Relaxed structures from a DFT study of a regular Si atom (as a self-trapping site) near the interface of HfO2/nitrided SiO2 on Si(001)

They can include metastable forms and reference structures, such as a clean host or a free molecule. Learned potentials proposed many of the starting structures, and made any amorphous part.

A periodic cell (H4Hf33N8O122Si124), relaxed in r2SCAN:
291
Lattice="10.8885 0 0 0 10.8885 0 0.129 1.8907 38.3862" pbc="T T T"
O 0.236 6.137 0.006
O 2.256 8.252 0.046
Si 6.527 1.278 0.281
Si 1.675 2.252 0.254
Si 7.023 7.492 0.324
Si 9.157 9.791 0.327
Si 9.96 5.01 0.353
Si 4.714 10.584 0.413
Si 3.85 4.467 0.506
Si 1.225 7.188 0.81
Si 2.818 0.591 1.517
Si 5.545 3.174 1.499
Si 0.057 3.289 1.634
Si 8.239 5.986 1.644
Si 5.481 8.713 1.642
Si 8.123 0.443 1.768
Si 10.771 8.774 1.764
Si 2.729 5.887 1.985
Si 6.854 4.574 2.929
Si 1.41 10.139 2.938
Si 4.121 1.918 2.986
Si 9.554 1.9 2.968
Si 4.14 7.382 3.077
Si 9.469 7.362 3.123
Si 6.798 9.977 3.142
Si 1.321 4.528 3.211
Si 5.422 0.527 4.391
Si 0.056 0.572 4.35
Si 8.191 3.252 4.352
Si 5.523 5.971 4.36
Si 2.724 8.752 4.367
Si 2.772 3.206 4.456
Si 10.857 5.984 4.456
Si 8.153 8.679 4.513
Si 6.814 1.895 5.716
Si 4.131 4.631 5.736
Si 1.379 7.367 5.74
Si 9.573 10.086 5.736
Si 1.385 1.873 5.803
Si 9.505 4.606 5.789
Si 6.814 7.306 5.832
Si 4.07 10.079 5.779
Si 8.181 0.545 7.079
Si 5.47 3.257 7.1
Si 10.902 3.261 7.134
Si 2.755 5.995 7.082
Si 5.435 8.705 7.136
Si 10.899 8.711 7.108
Si 2.726 0.521 7.174
Si 8.18 5.962 7.181
Si 4.099 1.922 8.494
Si 9.508 1.893 8.468
Si 1.393 4.647 8.468
Si 6.792 4.61 8.498
Si 4.087 7.332 8.485
Si 9.575 7.339 8.507
Si 1.346 10.043 8.496
Si 6.83 10.084 8.473
Si 10.864 0.532 9.819
Si 8.171 3.274 9.831
Si 2.691 8.655 9.823
Si 8.177 8.695 9.831
Si 5.47 0.569 9.851
Si 2.741 3.304 9.854
Si 0.075 5.993 9.886
Si 5.434 5.967 9.858
Si 1.316 1.941 11.139
Si 4.047 10.038 11.102
Si 6.795 1.995 11.23
Si 9.562 4.606 11.183
Si 6.828 7.311 11.19
Si 9.551 10.03 11.195
Si 4.064 4.672 11.283
Si 1.454 7.31 11.318
Si 2.67 11.425 12.395
Si 5.351 8.633 12.453
Si 8.189 11.467 12.453
Si 10.9 3.28 12.591
Si 8.24 5.965 12.553
Si 0.046 8.676 12.591
Si 5.432 3.371 12.661
Si 2.817 5.997 12.816
Si 6.695 10.126 13.586
Si 3.937 1.915 13.773
Si 9.522 1.843 13.895
Si 1.405 10.091 13.863
Si 9.619 7.3 13.972
Si 1.344 4.609 14.094
Si 6.843 4.761 14.054
Si 4.28 7.375 14.209
Si 7.824 8.527 14.738
Si 5.146 11.233 14.935
Si 8.343 3.39 15.189
Si 2.99 9.056 15.243
Si 0.186 11.556 15.228
Si 2.4 2.874 15.28
Si 6.456 6.771 15.387
Si 10.575 5.644 15.477
O 9.484 4.46 15.579
O 4.121 10.176 15.642
O 1.263 1.777 15.792
H 8.051 9.155 16.04
O 5.841 1.188 16.112
H 3.113 3.361 16.481
O 10.367 10.757 16.471
O 7.823 2.8 16.62
O 2.213 8.661 16.625
O 7.196 6.817 16.949
O 10.767 5.906 17.094
Si 6.956 1.56 17.185
O 7.904 11.17 17.409
Si 9.333 10.467 17.675
O 2.257 6.345 17.805
O 4.39 7.92 17.845
Si 2.757 7.875 17.95
O 9.182 8.835 17.887
Si 7.899 7.828 18.069
Si 0.862 5.719 18.372
O 6.126 2.027 18.482
O 6.742 8.859 18.53
O 1.42 4.192 18.742
O 4.213 3.918 18.773
O 9.899 11.208 18.997
Si 5.324 8.356 19.1
Si 5.639 3.324 19.286
O 8.227 6.815 19.354
N 2.284 8.396 19.461
Si 2.822 4.228 19.581
N 6.835 4.416 19.592
O 0.254 6.395 19.732
O 4.676 9.569 19.938
O 5.644 6.995 19.958
Si 6.922 6.005 20.09
O 2.425 11.046 20.199
Si 3.087 9.571 20.386
Si 9.61 11.861 20.433
O 2.864 5.54 20.484
O 2.87 2.919 20.635
O 8.227 1.712 20.696
O 10.828 2.064 20.793
O 9.578 4.316 20.757
O 5.475 2.714 20.894
Hf 1.869 7.205 21.172
Hf 7.712 3.564 21.443
Hf 9.623 6.338 21.373
O 10.027 10.625 21.459
Hf 1.614 1.127 21.664
Si 4.092 2.764 21.734
N 7.52 5.8 21.683
Si 10.679 3.594 21.84
O 10.856 8.045 21.755
O 8.404 8.362 21.915
N 2.829 8.947 21.925
O 0.37 5.209 22.233
Si 9.767 9.186 22.199
O 3.55 1.432 22.48
O 1.203 3.047 22.579
O 9.428 3.05 22.784
O 4.111 3.965 22.821
O 2.805 6.505 22.985
O 5.479 8.082 23.078
Hf 7.184 7.207 23.255
O 6.987 3.394 23.385
O 1.427 11.194 23.446
Hf 2.162 4.709 23.577
O 9.237 6.379 23.626
Hf 3.631 8.323 23.7
O 9.775 9.565 23.775
O 1.44 8.259 24.386
Hf 8.447 2.382 24.507
O 4.977 2.072 24.624
Hf 5.397 4.109 24.56
Hf 3.149 12.051 24.556
O 6.406 5.896 24.739
O 7.184 11.617 24.709
O 2.09 2.933 25
O 1.081 5.564 25.043
Hf 0.63 9.937 24.955
O 3.593 10.157 25.028
O 9.878 11.881 24.964
O 7.548 8.335 25.07
O 3.624 4.829 25.194
O 9.966 3.672 25.279
Hf 9.94 5.664 25.33
Hf 8.362 10.141 25.318
O 3.752 7.522 25.652
Hf 0.374 2.248 25.958
O 1.554 11.455 25.983
Hf 1.929 7.163 26.079
O 9.99 9.588 26.311
O 7.777 2.598 26.402
Hf 5.852 1.395 26.459
Hf 6.938 6.867 26.516
O 5.397 3.559 26.618
O 8.488 5.717 26.615
O 3.707 1.567 26.686
O 1.427 9.029 26.811
Hf 3.278 3.672 26.877
O 10.847 6.691 27.067
Hf 3.108 10.35 27.201
O 7.711 10.921 27.236
O 5.638 8.207 27.32
O 10.27 1.717 27.605
O 1.456 3.135 27.579
O 5.139 10.629 27.558
O 2.595 5.901 27.719
O 5.87 5.758 27.894
O 8.157 8.233 27.98
Hf 10.147 8.522 27.975
Hf 8.337 1.842 28.241
O 6.268 1.955 28.415
Hf 6.623 9.548 28.527
Hf 4.416 7.17 28.567
O 3.126 8.783 28.645
O 1.966 11.206 28.662
O 3.924 3.783 28.84
Hf 5.98 3.919 28.803
Hf 0.897 5.743 28.922
Hf 0.751 1.936 29.187
O 7.965 3.614 29.318
O 10.347 10.036 29.274
O 0.591 7.691 29.375
O 10.742 4.03 29.503
O 5.649 8.3 29.809
Hf 1.557 9.591 29.944
O 9.544 1.693 29.964
O 4.618 6.056 30.29
O 7.417 10.463 30.282
O 2.03 5.63 30.435
O 2.033 2.847 30.591
Hf 3.441 4.365 30.795
O 5.552 3.589 30.887
Hf 9.344 3.668 30.905
O 0.87 11.595 30.938
O 8.889 5.588 31.088
O 3.05 9.783 31.171
Hf 9.739 10.912 31.201
Hf 5.489 7.462 31.692
O 0.197 9.284 31.657
Si 6.73 10.653 31.85
N 5.575 11.944 32.048
Si 6.061 2.659 32.144
O 7.742 2.771 32.294
O 0.192 4.119 32.325
Hf 1.214 2.263 32.381
N 5.743 9.368 32.375
Si 8.502 6.38 32.451
O 9.13 7.894 32.516
N 10.127 1.755 32.564
O 6.921 6.459 32.555
O 0.566 6.688 32.605
Si 10.725 8.139 32.727
Hf 4.029 10.459 32.65
N 8.192 10.978 32.664
O 3.106 3.853 32.809
O 4.026 6.941 32.882
Si 8.607 12.491 33.279
Si 10.906 5.355 33.356
O 5.589 3.419 33.501
O 2.615 12.044 33.485
O 9.301 5.56 33.628
O 2.942 9.483 34.002
Si 4.159 3.87 34.075
O 0.328 8.655 34.174
Si 3.991 6.797 34.483
O 1.048 2.523 34.844
O 0.726 5.054 34.783
Si 1.834 8.621 34.778
O 8.3 1.901 34.861
O 4.277 5.256 34.861
Si 2.501 1.751 35.009
O 2.496 7.158 34.997
O 3.68 2.813 35.213
O 5.148 7.697 35.213
Si 0.448 3.792 35.755
O 9.748 3.721 35.973
O 1.624 9.246 36.242
Si 8.685 2.542 36.317
O 2.507 11.666 36.253
O 4.264 9.725 36.627
Si 5.144 8.36 36.686
Si 2.743 10.198 36.876
O 7.392 3.116 37.14
O 1.223 3.731 37.154
O 6.589 8.744 37.297
O 9.558 12.415 37.26
H 9.58 6.39 37.44
H 4.604 12.124 37.384
O 4.452 7.283 37.654
O 2.905 5.291 38.276
O 8.243 10.509 38.262
